Calculated properties

Ca[B(OH)$_4$]$_2$·2H$_2$O in P2/c
functional: r²SCAN and r²SCAN+rVV10
ε(0): 5.0

CuO$_2$Rb$_3$ in P2$_1$/c
functional: r2SCAN
Rb-projected mean phonon frequency: 82 cm^-1
Cu-projected mean phonon frequency: 177 cm^-1
O-projected mean phonon frequency: 302 cm^-1

CuIn3P2S2 in P-4m2
functional: r2SCAN
calculated minimum direct band gap: 0.29 eV

Ba$_3$STe$_2$ in P$\bar{3}$m1, n-type conduction
functional: r²SCAN + spin-orbit coupling
absolute Seebeck coefficient S(T = 900 K) at doping level N = 1e+18 cm⁻³: -638 μV K⁻¹
absolute Seebeck coefficient S(T = 900 K) at doping level N = 1e+19 cm⁻³: -440 μV K⁻¹
absolute Seebeck coefficient S(T = 900 K) at doping level N = 1e+20 cm⁻³: -247 μV K⁻¹
absolute Seebeck coefficient S(T = 900 K) at doping level N = 1e+21 cm⁻³: -83 μV K⁻¹

CuGeF6 in P-1, at 300 K
functional: r2SCAN
a-axis κ$_{ph}$ within one 100 nm crystallite: 4.5 W m-1 K-1
single-grain lattice thermal conductivity κ$_l$ (b axis, 100 nm grain): 3.4 W m-1 K-1
lattice thermal conductivity along the c axis within a single 100 nm grain: 5.5 W m-1 K-1

Ba$_3$Cu$_2$O$_{10}$PtY$_2$ in C2/m
functional: r2SCAN
phonon free energy F$_{ph}$(50 K): 53 meV per atom
phonon free energy F$_{ph}$(100 K): 51 meV per atom
phonon free energy F$_{ph}$(200 K): 39 meV per atom
phonon free energy F$_{ph}$(298 K): 18 meV per atom
phonon free energy F$_{ph}$(600 K): -84 meV per atom
phonon free energy F$_{ph}$(1000 K): -277 meV per atom

F$_5$YZn in C2/c, evaluated at temperature T = 300 K
functional: r2SCAN
wavenumber below which modes carry 50% of the heat in a polycrystal with 100 nm grains: 76 cm^-1
wavenumber below which modes carry 90% of the heat in a polycrystal with 100 nm grains: 289 cm^-1

Bi$_2$O$_6$Zn in P$\bar{3}$1m, evaluated at temperature T = 300 K
functional: r2SCAN
a-axis κ$_{ph}$ within one 100 nm crystallite: 2.5 W m-1 K-1
single-grain lattice thermal conductivity κ$_l$ (b axis, 100 nm grain): 2.5 W m-1 K-1
lattice thermal conductivity along the c axis within a single 100 nm grain: 3.1 W m-1 K-1